First-principles data

formula & symmetry & measured & functional & result \\
\hline
intermetallic Hf₂Ni₂Pd₃Pt & Cm & - & DFT-r2SCAN & mass per unit volume 13.83 g/cm3; ΔE vs. competing phases 21 meV atom⁻¹; crystal binding energy relative to isolated atoms 5.80 eV atom⁻¹; DOS at the Fermi level 0.14 per eV per atom \\
LiSr4CuSe2F6 & P-4m2 & - & DFT-r2SCAN & mass per unit volume 4.70 g/cm3; ΔE vs. competing phases 7 meV atom⁻¹; crystal binding energy relative to isolated atoms 4.89 eV atom⁻¹ \\
yttrium bismuth oxide (YBiO₃) & Pnma & - & DFT-r2SCAN & mass per unit volume 7.63 g/cm3; ΔE vs. competing phases 53 meV atom⁻¹; crystal binding energy relative to isolated atoms 5.53 eV atom⁻¹ \\
platinum silicide (PtSi₂) & Pa3̄ & - & DFT-r2SCAN & mass per unit volume 8.21 g/cm3; ΔE vs. competing phases 202 meV atom⁻¹; crystal binding energy relative to isolated atoms 5.26 eV atom⁻¹; DOS at the Fermi level 0.52 per eV per atom \\
Na2Ti5O10 & Cmcm & - & DFT-r2SCAN & mass per unit volume 3.43 g/cm3; ΔE vs. competing phases 61 meV atom⁻¹; crystal binding energy relative to isolated atoms 6.20 eV atom⁻¹; DOS at the Fermi level 0.23 per eV per atom \\
cobalt oxide (Co₂O₃) & Cm & Co2O3 (hexagonal): density 5.18 g/cm³ & r2SCAN+U+rVV10 & mass per unit volume 5.41 g/cm3; ΔE vs. competing phases 250 meV atom⁻¹ \\
LiAlSi₂N₄ & Pbca & - & DFT-r2SCAN & mass per unit volume 3.10 g/cm3; ΔE vs. competing phases 101 meV atom⁻¹; crystal binding energy relative to isolated atoms 5.51 eV atom⁻¹ \\
strontium nickel oxide (Sr₁₈Ni₉O₃₅) & Immm & - & DFT-r2SCAN & mass per unit volume 5.53 g/cm3; ΔE vs. competing phases 42 meV atom⁻¹; crystal binding energy relative to isolated atoms 5.02 eV atom⁻¹; DOS at the Fermi level 0.26 per eV per atom \\